* Zr3Zn (space group Pmma): r²SCAN imaginary part of the interband dielectric function at 3 eV 16, imaginary part of the interband dielectric function at 5 eV 8.5
* ScZn2Al (space group Amm2, No. 38): r²SCAN imaginary part of the interband dielectric function at 3 eV 12, imaginary part of the interband dielectric function at 5 eV 11
* SrLaFe2O6 (space group R32): r2SCAN+U imaginary part of the interband dielectric function at 0.5 eV 5.4, imaginary part of the interband dielectric function at 0.75 eV 5.4, imaginary part of the interband dielectric function at 1 eV 3.2, imaginary part of the interband dielectric function at 1.25 eV 1.5, imaginary part of the interband dielectric function at 1.5 eV 0.84, imaginary part of the interband dielectric function at 2 eV 1.6
* Pd4Pt2Sn (space group C2/m, No. 12): r²SCAN imaginary part of the interband dielectric function at 0.5 eV 110, imaginary part of the interband dielectric function at 0.75 eV 103, imaginary part of the interband dielectric function at 1 eV 66, imaginary part of the interband dielectric function at 1.25 eV 41, imaginary part of the interband dielectric function at 1.5 eV 29, imaginary part of the interband dielectric function at 2 eV 20
* Mg2Ir2Ge (space group Immm, No. 71): r²SCAN imaginary part of the interband dielectric function at 3 eV 8.3, imaginary part of the interband dielectric function at 5 eV 11
* ordered SrMg2.5Zn2.5 (space group Pmmm, No. 47): r²SCAN imaginary part of the interband dielectric function at 0.5 eV 45, imaginary part of the interband dielectric function at 0.75 eV 17, imaginary part of the interband dielectric function at 1 eV 21, imaginary part of the interband dielectric function at 1.25 eV 33, imaginary part of the interband dielectric function at 1.5 eV 31, imaginary part of the interband dielectric function at 2 eV 18
* MgIrPdGa (space group Pmmm, No. 47): r²SCAN imaginary part of the interband dielectric function at 0.5 eV 32, imaginary part of the interband dielectric function at 0.75 eV 26, imaginary part of the interband dielectric function at 1 eV 26, imaginary part of the interband dielectric function at 1.25 eV 25, imaginary part of the interband dielectric function at 1.5 eV 18, imaginary part of the interband dielectric function at 2 eV 14
* LaYPt (space group P4/nmm, No. 129): r²SCAN imaginary part of the interband dielectric function at 3 eV 9.4, imaginary part of the interband dielectric function at 5 eV 9.0
* Hf2TiC3 (space group P-3m1, No. 164): r²SCAN imaginary part of the interband dielectric function at 3 eV 12, imaginary part of the interband dielectric function at 5 eV 9.6
* ScMo4 (space group I4/m, No. 87): r²SCAN imaginary part of the interband dielectric function at 3 eV 27, imaginary part of the interband dielectric function at 5 eV 15
* YScAu4 (space group P4/mmm, No. 123): r²SCAN imaginary part of the interband dielectric function at 0.5 eV 11, imaginary part of the interband dielectric function at 0.75 eV 8.9, imaginary part of the interband dielectric function at 1 eV 10, imaginary part of the interband dielectric function at 1.25 eV 13, imaginary part of the interband dielectric function at 1.5 eV 16, imaginary part of the interband dielectric function at 2 eV 23
* La2PdPt3Sn4 (space group P-4m2, No. 115): r²SCAN imaginary part of the interband dielectric function at 3 eV 9.3, imaginary part of the interband dielectric function at 5 eV 7.4
* Sr3Zn4Sn2 (space group C2/m, No. 12): r²SCAN imaginary part of the interband dielectric function at 3 eV 7.9, imaginary part of the interband dielectric function at 5 eV 4.7
* LaNb2Ga4 (space group I4/mmm, No. 139): r²SCAN imaginary part of the interband dielectric function at 0.5 eV 49, imaginary part of the interband dielectric function at 0.75 eV 36, imaginary part of the interband dielectric function at 1 eV 29, imaginary part of the interband dielectric function at 1.25 eV 21, imaginary part of the interband dielectric function at 1.5 eV 19, imaginary part of the interband dielectric function at 2 eV 21
* Sc5P4O (space group I4): r²SCAN imaginary part of the interband dielectric function at 0.5 eV 11, imaginary part of the interband dielectric function at 0.75 eV 11, imaginary part of the interband dielectric function at 1 eV 4.1, imaginary part of the interband dielectric function at 1.25 eV 2.7, imaginary part of the interband dielectric function at 1.5 eV 6.2, imaginary part of the interband dielectric function at 2 eV 10
* Y3Sc2Cu3 (space group Immm, No. 71): r²SCAN imaginary part of the interband dielectric function at 0.5 eV 70, imaginary part of the interband dielectric function at 0.75 eV 51, imaginary part of the interband dielectric function at 1 eV 38, imaginary part of the interband dielectric function at 1.25 eV 23, imaginary part of the interband dielectric function at 1.5 eV 15, imaginary part of the interband dielectric function at 2 eV 10
* Ba2RhCuGa6 (space group R-3m, No. 166): r²SCAN imaginary part of the interband dielectric function at 0.5 eV 58, imaginary part of the interband dielectric function at 0.75 eV 57, imaginary part of the interband dielectric function at 1 eV 30, imaginary part of the interband dielectric function at 1.25 eV 26, imaginary part of the interband dielectric function at 1.5 eV 25, imaginary part of the interband dielectric function at 2 eV 25
* Sc2TaWC4 (space group P2/m, No. 10): r²SCAN imaginary part of the interband dielectric function at 3 eV 10, imaginary part of the interband dielectric function at 5 eV 11
* LaPd5InP2 (space group P4/mmm): r²SCAN imaginary part of the interband dielectric function at 0.5 eV 70, imaginary part of the interband dielectric function at 0.75 eV 33, imaginary part of the interband dielectric function at 1 eV 31, imaginary part of the interband dielectric function at 1.25 eV 27, imaginary part of the interband dielectric function at 1.5 eV 23, imaginary part of the interband dielectric function at 2 eV 18
* Y2PdAuGa4 (space group Amm2, No. 38): r²SCAN imaginary part of the interband dielectric function at 3 eV 15, imaginary part of the interband dielectric function at 5 eV 8.9
* YMg3Ni8 (space group R3m): r²SCAN imaginary part of the interband dielectric function at 0.5 eV 105, imaginary part of the interband dielectric function at 0.75 eV 52, imaginary part of the interband dielectric function at 1 eV 38, imaginary part of the interband dielectric function at 1.25 eV 32, imaginary part of the interband dielectric function at 1.5 eV 25, imaginary part of the interband dielectric function at 2 eV 17
* PdAg2Au (space group I4/mmm, No. 139): r²SCAN imaginary part of the interband dielectric function at 0.5 eV 24, imaginary part of the interband dielectric function at 0.75 eV 7.5, imaginary part of the interband dielectric function at 1 eV 5.3, imaginary part of the interband dielectric function at 1.25 eV 12, imaginary part of the interband dielectric function at 1.5 eV 13, imaginary part of the interband dielectric function at 2 eV 11
* Y5P4S (space group I4/m): r²SCAN imaginary part of the interband dielectric function at 3 eV 8.1, imaginary part of the interband dielectric function at 5 eV 8.5
* BaTaS3 (space group P63/mmc, No. 194): r²SCAN imaginary part of the interband dielectric function at 3 eV 7.4, imaginary part of the interband dielectric function at 5 eV 6.9
* ZrCuGa (space group P63/mmc): r²SCAN imaginary part of the interband dielectric function at 0.5 eV 43, imaginary part of the interband dielectric function at 0.75 eV 30, imaginary part of the interband dielectric function at 1 eV 26, imaginary part of the interband dielectric function at 1.25 eV 22, imaginary part of the interband dielectric function at 1.5 eV 22, imaginary part of the interband dielectric function at 2 eV 24
* Zn2GaAl2 (space group C2/m, No. 12): r²SCAN imaginary part of the interband dielectric function at 3 eV 7.3, imaginary part of the interband dielectric function at 5 eV 1.5
* Mg2FeRh4Sn (space group P4/mmm, No. 123): r²SCAN imaginary part of the interband dielectric function at 3 eV 14, imaginary part of the interband dielectric function at 5 eV 6.1
* Sc2CuZn5 (space group Cmcm): r²SCAN imaginary part of the interband dielectric function at 0.5 eV 113, imaginary part of the interband dielectric function at 0.75 eV 77, imaginary part of the interband dielectric function at 1 eV 45, imaginary part of the interband dielectric function at 1.25 eV 29, imaginary part of the interband dielectric function at 1.5 eV 19, imaginary part of the interband dielectric function at 2 eV 11
* Pt3In2Ge (space group Cmcm, No. 63): r²SCAN imaginary part of the interband dielectric function at 3 eV 9.9, imaginary part of the interband dielectric function at 5 eV 8.6
* AuIn (space group Cmcm, No. 63): r²SCAN imaginary part of the interband dielectric function at 0.5 eV 44, imaginary part of the interband dielectric function at 0.75 eV 51, imaginary part of the interband dielectric function at 1 eV 63, imaginary part of the interband dielectric function at 1.25 eV 46, imaginary part of the interband dielectric function at 1.5 eV 33, imaginary part of the interband dielectric function at 2 eV 22
* Pd8Au2Te (space group C2/m, No. 12): r²SCAN imaginary part of the interband dielectric function at 3 eV 10, imaginary part of the interband dielectric function at 5 eV 5.6
* ZrNi2Pd (space group P4/mmm): r²SCAN imaginary part of the interband dielectric function at 0.5 eV 7.4, imaginary part of the interband dielectric function at 0.75 eV 13, imaginary part of the interband dielectric function at 1 eV 16, imaginary part of the interband dielectric function at 1.25 eV 21, imaginary part of the interband dielectric function at 1.5 eV 39, imaginary part of the interband dielectric function at 2 eV 52